According to PBEsol, o-Hf0.5Zr0.5O2 (Pca2₁, polar) ((011) film under -3% biaxial strain, one quasirandom Hf16Zr16O64 supercell, lowest of the unconstrained polarization-reversal paths found, 32 f.u. reversed) (remark: not checked against measurements; the path passes a structure below both polar states) has a switching barrier of 12.2 meV per formula unit.
At the r2SCAN level, Pca2₁ HfO2 with 6.25% La on cation sites and compensating vacancies on 1.56% of O sites, dopants filling adjacent cation planes perpendicular to the b axis in turn (unclamped Hf30La2O63 supercell, homogeneous polarization inversion via centrosymmetric Pbcm, O shifting across the cation planes) (remark: not checked against measurements) shows a switching barrier of 174.7 meV per formula unit, an energy of the reversed state relative to the start, with the dopants left in place of -0.1 meV per formula unit and a spontaneous polarization (half the charge switched along c) of 68.3 μC/cm².
According to r2SCAN, cation–anion codoped Pca2₁ HfO2 (Gd on 6.25% of cation sites, F on 3.12% of anion sites) (0 GPa, one Hf30Gd2O62F2 quasirandom supercell, lowest of the unconstrained ferroelectric switching paths found, 32 formula units) (remark: not checked against measurements) has a switching barrier of 60.3 meV per formula unit.
According to PBEsol, wurtzite-structure AlN alloyed with Y at 16.7% cation-site occupancy, Y atoms filling entire columns along c (Al40Y8N48 cell at zero stress, uniform ferroelectric switching through the h-BN-like structure) (remark: not checked against measurements) has a switching barrier of 252.4 meV per formula unit and an energy of the reversed state relative to the start, with the dopants left in place of -0.1 meV per formula unit.
At the r2SCAN level, polar o-HfO2 with 6.25% of the cations replaced by Mg and 3.12% of the O sites left vacant as compensation (Hf30Mg2O62 SQS (one configuration), (001) film strained biaxially by -2%, collective polarization reversal, anions crossing the cation planes, Pbcm-mediated) (remark: not checked against measurements) shows a switching barrier of 155.6 meV per formula unit, an energy of the reversed state relative to the start, with the dopants left in place of 18.1 meV per formula unit and a spontaneous polarization (half the charge switched along c) of 69.7 μC/cm².
At the r2SCAN level, polar o-ZrO2 with 6.25% of the cations replaced by Tb and 1.56% of the O sites left vacant as compensation (stress-free, one SQS (Zr30Tb2O63), homogeneous switching, polar layers become spacers and spacers become polar) (remark: not checked against measurements) shows a switching barrier of 20.8 meV per formula unit, an energy of the reversed state relative to the start, with the dopants left in place of 5.3 meV per formula unit and a spontaneous polarization (half the charge switched along c) of 46.1 μC/cm².
According to HSE06 on r²SCAN+rVV10 geometries, Pca2_1 HfO2:(Al,Y) with 3.12% Al and 3.12% Y on the cation sublattice and 1.56% charge-compensating V_O on the O sublattice (fully relaxed, one Hf30AlYO63 SQS, uniform switching through the tetragonal P4_2/nmc structure) (remark: not checked against measurements; the tetragonal structure is distorted) has a switching barrier of 52.7 meV per formula unit.
At the LDA level, wurtzite AlN co-doped with Mg (16.7% of cation sites) and Zr (16.7% of cation sites) ((0001) film, +3% biaxial strain, Al32Mg8Zr8N48 SQS cell, homogeneous polarization switching via the h-BN-like structure) (remark: not checked against measurements) shows a switching barrier of 57.4 meV per formula unit, an energy of the reversed state relative to the start, with the dopants left in place of -6.8 meV per formula unit and a spontaneous polarization (half the charge switched along c) of 89.9 μC/cm².